Calculated properties

* Sr24Ca7RhO32 (space group Pm): r2SCAN K0 94 GPa
* Sr2CuO2Se (space group #123): r2SCAN K0 80 GPa
* SrSiF6 (space group #166): r2SCAN+U K0 71 GPa
* ScZrRu2 (space group #225): r2SCAN K0 177 GPa
* AgC3ON3 (space group Pbca): r2SCAN K0 20 GPa
* MoCr7 (space group #166): r2SCAN K0 118 GPa
* Pd2ZnSi (space group #4): r2SCAN K0 159 GPa
* GdNi2Ga (space group Pna21): r2SCAN K0 120 GPa
* La15YCu16O48 (space group #8): r2SCAN+U K0 161 GPa
* TiGeTe4 (space group #10): r2SCAN+D4 K0 30 GPa
* SrNi2Ge (space group #194): r2SCAN+rVV10 K0 83 GPa
* HfZnGe2 (space group #129): r2SCAN K0 115 GPa
* OsVTe3 (space group #11): r2SCAN+rVV10 K0 36 GPa
* La2Ni2Cd (space group Cmmm): r2SCAN K0 60 GPa
* Cs8Cd8MnIn7F48 (space group #2): r2SCAN K0 33 GPa
* Ga2Te5 (space group C2/m): r2SCAN+rVV10 K0 21 GPa